Computed values

Calculations on ordered SnS0.5Se0.5 [Amm2, #38] (at p = 1 GPa) with rVV10 yield a longest distance from Sn to its first shell of neighbours of 3.001 Å and a change in volume of -2.698 %.
Calculations on GeSnO4 [Cmmm] (+1.5% uniaxial strain along [010]) with PBEsol yield a longest distance from Sn to its first shell of neighbours of 2.114 Å and a mean transverse strain of -0.121 %.
With PBEsol, we obtain for Co3Ni3Sn4TeS3 [Cm, #8] (-0.8% axial strain in the [010] direction) a longest distance from Sn to its first shell of neighbours of 3.290 Å and a mean transverse strain of 0.211 %.
With rev-vdW-DF2, we obtain for MoSn2S6 [C2/m, #12] (+2% axial strain in the [100] direction) a longest distance from Sn to its first shell of neighbours of 2.661 Å and a mean transverse strain of -0.684 %.
Calculations on ordered Sn0.5Si0.5O2 [Pc, #7] (-1% equibiaxial strain in (001)) with r²SCAN yield a longest distance from Sn to its first shell of neighbours of 2.202 Å and a strain normal to the (001) plane of 0.412 %.
Calculations on ordered Sn0.2Si0.8 [Cm, #8] (+0.5% equibiaxial strain in (010)) with PBE yield a longest distance from Sn to its first shell of neighbours of 2.628 Å and a strain normal to the (010) plane of -0.237 %.
With rev-vdW-DF2, we obtain for SnGe3Se2Te2 [Pm] (-0.5% biaxial strain in the (001) plane) a longest distance from Sn to its first shell of neighbours of 2.829 Å and a strain normal to the (001) plane of 0.385 %.
With PBEsol, we obtain for ordered Sn0.25Si0.75O2 [P2/m, #10] (+0.75% axial strain in the [001] direction) a longest distance from Sn to its first shell of neighbours of 2.084 Å and a mean transverse strain of -0.251 %.